- Al(CH3)3Cl* + MoCl3* → Al(CH3)2Cl* + Mo(CH3)Cl3* on Mo(111): harmonic transition-state theory on rev-vdW-DF2 (remark: this method missed its lab check on barriers; the barrier may be far too high, as the path may not begin at the reactant's lowest pose; only an estimate, as no saddle converged) log10 of the forward rate coefficient in s⁻¹ per surface site at 200 °C, for unit coverages of the reactants -13.0, log10 of the forward rate coefficient in s⁻¹ per surface site at 300 °C, for unit coverages of the reactants -8.5, log10 of the forward rate coefficient in s⁻¹ per surface site at 400 °C, for unit coverages of the reactants -5.3, log10 k_b (s⁻¹ per site, unit coverages) at 300 °C -15.9
- CH3C(CH)CHC(CH2)CH3(ads) → CH3C(CH)CHC(CH)CH3(ads) + H(ads) on the Ru(10-15) surface: harmonic transition-state theory on r²SCAN+rVV10//rev-vdW-DF2 (remark: the same calculation in rev-vdW-DF2 missed its lab check on barriers) base-10 logarithm of the forward reaction rate constant in s⁻¹ at 200 °C 9.2, base-10 logarithm of the forward reaction rate constant in s⁻¹ at 300 °C 9.8, base-10 logarithm of the forward reaction rate constant in s⁻¹ at 400 °C 10.3, log10 k_b (s⁻¹ per site, unit coverages) at 300 °C 6.1
- the reaction CH3OH* → CH2OH* + H* on Rh(111) precovered with 6.0 CO per nm², 1.01 nm² cell: harmonic transition-state theory on RPBE//rev-vdW-DF2 base-10 logarithm of the forward reaction rate constant in s⁻¹ at 200 °C 4.7, base-10 logarithm of the forward reaction rate constant in s⁻¹ at 300 °C 6.1, base-10 logarithm of the forward reaction rate constant in s⁻¹ at 400 °C 7.0, log10 k_b (s⁻¹ per site, unit coverages) at 300 °C 7.7